Y4Hf2As5P [Cm] / GGA-PBEsol / formation energy from the elements: -1.43 eV atom⁻¹
InGa7 [I4/mmm] / r²SCAN / formation energy from the elements: 0.15 eV atom⁻¹
Zr2TaSe6 [R-3], sheet, 1 layer / HSE06+D3(BJ) (remark: doubtful: it includes the strain energy of another functional's geometry) / formation energy from the elements: -1.11 eV atom⁻¹
LuNiIn [P-62m] / r²SCAN / formation energy from the elements: -0.54 eV atom⁻¹